Computed values

ωB97X-D3(BJ) predicts that gaseous MoO2Cl(OMe)⁻ (doublet, anion of: chloro(methoxo)dioxomolybdenum) has a Cl Hirshfeld spin population of 0.07 and a Hirshfeld spin on the OMe ligand of 0.07.
ωB97X-D3(BJ) predicts that gaseous MoOCl(NEtMe)⁺ (doublet, cation of: chloro(ethylmethylamido)oxomolybdenum) has a Cl Hirshfeld spin population of 0.02 and an ethylmethylamido Hirshfeld spin population of -0.08.
ωB97X-D3(BJ) gives gaseous MoO2Cl(NEt2)⁻ (doublet, anion of: chloro(diethylamido)dioxomolybdenum) a Cl Hirshfeld spin population of 0.07 and a net Hirshfeld spin of the N(C2H5)2 fragment of 0.07.